First-principles data

Ge on La's site next to a vacancy of La in hexagonal La2O3 (P-3m1) was studied in r²SCAN (remark: Ge_La–v_La can rearrange into a lower defect), where its pair binding energy (positive if bound) for $\mathrm{Ge_{La}}$ (q = +1) + $\mathrm{Vac_{La}}$ (q = -3) -> ($\mathrm{Ge_{La}}$–$\mathrm{Vac_{La}}$) (q = -2) equals 0.93 eV.
The complex formed by a Zn vacancy defect and a H interstitial in zinc-blende ZnSe was studied in r²SCAN, where its pair binding energy (positive if bound) for $\mathrm{Vac_{Zn}}$ (q = -2) + $\mathrm{H_{i}}$ (q = +1) -> ($\mathrm{Vac_{Zn}}$–$\mathrm{H_{i}}$) (q = -1) equals 1.79 eV.
Within HSE06, Ga on Zn's site next to Si on Ga's site in InGaZnO4 (P2/m) (an ordered alloy) is found to have a pair binding energy (positive if bound) for $\mathrm{Ga_{Zn}}$ (q = +1) + $\mathrm{Si_{Ga}}$ (q = +1) -> ($\mathrm{Ga_{Zn}}$–$\mathrm{Si_{Ga}}$) (q = +2) of -0.26 eV.
Within HSE06, the complex formed by Si replacing Zr and Y replacing Zr in monoclinic ZrO$_2$ (P2$_1$/c) (remark: the host may rearrange around Si_Zr–Y_Zr(+1)) is found to have a pair binding energy (positive if bound) for $\mathrm{Si_{Zr}}$ (q = +1) + $\mathrm{Y_{Zr}}$ (q = 0) -> ($\mathrm{Si_{Zr}}$–$\mathrm{Y_{Zr}}$) (q = +1) of 0.59 eV.
Within HSE06, the complex formed by S replacing N and a H interstitial in wurtzite GaN is found to have a pair binding energy (positive if bound) for p-type limit, E$_F$ = E$_v$ of -0.50 eV, a pair binding energy (positive if bound) for E$_F$ = E$_v$ + E$_g$/2 of -0.50 eV, a pair binding energy (positive if bound) for n-type limit, E$_F$ = E$_c$ of 0.81 eV and a pair binding energy (positive if bound) for neutral defects of 1.54 eV.
The complex formed by F replacing O and Hf replacing Y in cubic Y$_2$O$_3$ (Ia$\bar{3}$) was studied in r²SCAN, where its pair binding energy (positive if bound) for $\mathrm{F_{O}}$ (q = +1) + $\mathrm{Hf_{Y}}$ (q = +1) -> ($\mathrm{F_{O}}$–$\mathrm{Hf_{Y}}$) (q = +2) equals -0.40 eV, its pair binding energy (positive if bound) for $\mathrm{F_{O}}$ (q = -1) + $\mathrm{Hf_{Y}}$ (q = +1) -> ($\mathrm{F_{O}}$–$\mathrm{Hf_{Y}}$) (q = 0) equals 0.43 eV, its pair binding energy (positive if bound) for $\mathrm{F_{O}}$ (q = -1) + $\mathrm{Hf_{Y}}$ (q = 0) -> ($\mathrm{F_{O}}$–$\mathrm{Hf_{Y}}$) (q = -1) equals 0.22 eV and its pair binding energy (positive if bound) for $\mathrm{F_{O}}$ (q = -1) + $\mathrm{Hf_{Y}}$ (q = -1) -> ($\mathrm{F_{O}}$–$\mathrm{Hf_{Y}}$) (q = -2) equals 0.23 eV.
Within HSE06, the complex formed by O replacing As and Si replacing As in zinc-blende GaAs is found to have a pair binding energy (positive if bound) for p-type limit, E$_F$ = E$_v$ of 0.40 eV, a pair binding energy (positive if bound) for E$_F$ = E$_v$ + E$_g$/2 of 0.40 eV and a pair binding energy (positive if bound) for neutral defects of 1.44 eV.
Within HSE06, the complex formed by Al replacing Si and C replacing N in Si$_2$N$_2$O (Cmc2$_1$) (remark: the host may rearrange around Al_Si–C_N(+2)) is found to have a pair binding energy (positive if bound) for p-type limit, E$_F$ = E$_v$ of 1.85 eV.